Computed values

Formula & Space group & Theory & Remark & Lowest zone-center optical phonon frequency (negative if imaginary) [1/cm] \\
\hline
HfZrN$_{2}$ & P$\bar{6}$m2, no. 187 & DFT (LDA) & - & 167.7 \\
PtAuSn$_{8}$ & C222, no. 21 & PET-MAD-S 1.6 (machine-learned potential) & - & 45.18 \\
Sr$_{3}$Ca$_{2}$O$_{5}$ & C2/m, no. 12 & rigid-ion Morse (force field) & - & 103.0 \\
VFe2Co & P4/mmm & DFT-PBEsol & doubtful & 158.6 \\
InGaAlAs$_{3}$ & Cm, no. 8 & PET-OMAD-S+D3(BJ) (machine-learned potential) & - & 52.62 \\
ScZnAlO4 & R3m & DFT (r2SCAN) & - & 112.0 \\
In$_{3}$GaAlAs$_{5}$ & R3m, no. 160 & MACE-MPA-0 (machine-learned potential) & - & 31.91 \\
PtNiTe2 & R3m & DFT (LDA) & - & 85.30 \\
Ga$_{4}$AlP$_{5}$ & Imm2, no. 44 & PET-MAD-S 1.6 (machine-learned potential) & - & 80.94 \\
In$_{2}$Ga$_{2}$AlP$_{5}$ & R3m, no. 160 & DFT-PBEsol & - & 43.77 \\
PbSnI$_{4}$ & P2/m, no. 10 & PET-OMat-S+D3(BJ) (machine-learned potential) & - & 28.53 \\
Ta$_{2}$NbWMo$_{2}$ & Cmm2, no. 35 & DFT-PBEsol & - & 57.94 \\
Nb$_{5}$CN$_{4}$ & I4/m, no. 87 & SevenNet-0 (machine-learned potential) & - & -73.57 \\
CsLaNF & R3m, no. 160 & RPBE & - & 41.76 \\
In$_{3}$GaAs$_{2}$Sb$_{2}$ & Cm, no. 8 & PET-MAD-S 1.6 (machine-learned potential) & - & 40.25 \\
InAl$_{2}$P$_{2}$As & Imm2, no. 44 & DFT-PBEsol & - & 77.58 \\
platinum dibismuthide & I4/mmm, no. 139 & DFT-PBE & - & 32.02 \\
Sc$_{5}$InN$_{6}$ & Cmmm, no. 65 & MACE-MPA-0 (machine-learned potential) & - & 152.3 \\
ErRuNiSi$_{2}$ & I$\bar{4}$m2, no. 119 & MACE-MPA-0 (machine-learned potential) & - & 107.5 \\
BiSbSe2Te & R3m & PBE+D3(BJ) & - & 50.10 \\
FeCoPd2 & Pmmm & EAM (force field) & - & 93.09 \\
TiIrO$_{4}$ & P2$_{1}$/c, no. 14 & SevenNet-l3i5 (machine-learned potential) & - & 35.12 \\
Al$_{2}$PAs & Pmn2$_{1}$, no. 31 & DFT-PBEsol & - & 86.29 \\
Ga$_{5}$P$_{4}$Sb & I$\bar{4}$m2, no. 119 & DFT-PBEsol & - & 52.18 \\